DFT results

BiAgCs2Cl6 double perovskite (space group Fm-3m, No. 225) / DFT (LDA) / calculated electronic band gap 1.66 eV [lab value: band gap = 2.77 eV (double perovskite)]
Ge2As2Te5 (space group P-3m1), -1.5% uniaxial strain along [11-20] / SCAN / calculated electronic band gap 0.22 eV